Computed values

According to optB88-vdW//rev-vdW-DF2, the step from cyclo[C(CH)CHCHCHCH]* and O* (initial state) to cyclo[C(C)CHCHCHCH]* and OH* (final state) on the Rh(100) facet (remark: the same calculation in rev-vdW-DF2 missed its lab check) has an Ea relative to separately adsorbed reactants of 1.10 eV.